Calculated properties

Crystal & Case & Theory & Remark & Core-level Zn 2p binding-energy shift (relative to its element's mean in the defect-free film) [eV] \\
\hline
amorphous InGaZnO4 (cooled at 3 K/ps) & Zn atom (neighbours O at 1.89, 1.94, 2.11 and 2.13 Å; nearest metal Ga at 2.73 Å; 3.78 Å from the defect) at an O vacancy (charge +2; the missing O was bonded to 2 Ga and 1 Zn; nearest metals Ga at 1.9 Å, Zn at 1.9 Å, Ga at 2.0 Å, Zn at 3.2 Å and Zn at 3.3 Å) & HSE06 ΔSCF on r²SCAN geometries & not checked against measurements; a learned potential made the glass; without the cell's charged background, about 0.2 eV higher per unit of positive charge & 0.72 \\